DFT results

Compound, Space group, System, Method, Remark, Result, measured
(110) orthorhombic TiCoCu2 surface, "Pmmm, orthorhombic", 4.3 Å film, PBE, doubtful, net magnetization 0.05 Bohr magnetons per atom, -
(010) orthorhombic Zr2Ti2VN5 surface, "Imm2, orthorhombic", 6.5 Å film, PBEsol, -, DOS near EF (about ±0.2 eV) 0.520 states/eV per atom; largest local magnetic moment (spin contribution) 0.000 μ_B, -
tetragonal Ba2CaReS6, "I4/m, tetragonal", -, PBEsol, -, atomic volume 24.0 A^3/atom, -
Na2InAgH4O4, I-42m, -, PBE, -, atomic volume 12.5 A^3/atom, -
(010) MnP-type ZrTe surface, -, 3.8 Å film, PBE, -, DOS near EF (about ±0.2 eV) 1.163 states/eV per atom, -
orthorhombic Mn3Fe2RuAs3, "Amm2, orthorhombic", -, SevenNet-l3i5 (machine-learned potential), -, E_form -0.25 eV atom⁻¹, -
(10-10) hexagonal MoRuP surface, "P-62m, hexagonal", 21.0 Å film, r2SCAN+rVV10, -, DOS near EF (about ±0.2 eV) 0.869 states/eV per atom, -
cubic HgTe, "F-43m, cubic", -, MACE-MPA-0 (machine-learned potential), -, bulk elastic modulus 38 GPa, bulk modulus 43 GPa (zincblende)